DFT results

Q: What does PET-OMat-S (machine-learned potential) give for chalcopyrite LiGaTe2 in I-42d?
A: The bulk modulus K is 27 GPa.